According to r2SCAN+U, CdMn2SnO6 in R3 has an avg. Bader vol. (Cd) of 14.1 Å^3, an avg. Bader vol. (Mn) of 8.2 Å^3, an avg. Bader vol. (Sn) of 10.4 Å^3 and an avg. Bader vol. (O) of 12.4 Å^3.
At the DFT (r2SCAN) level, tetragonal KBeAsO4 in No. 82 shows an electric field gradient Vzz at O of 13.5 ×10²¹ V/m², an EFG asymmetry parameter η at the O site of 0.07, an absolute value of the nuclear quadrupole coupling constant of oxygen of 8.33 MHz and a highest pure quadrupole resonance frequency of oxygen of 2.50 MHz.
According to DFT (r2SCAN), monoclinic Ta2Nb2C3 in No. 12 has a formation energy per atom of -0.68 eV per atom.
According to DFT (r2SCAN), orthorhombic YSnSi in No. 63 has an optical dielectric constant (real part, 633 nm) of 0.47 and an imaginary dielectric function ε2(633 nm) of 17.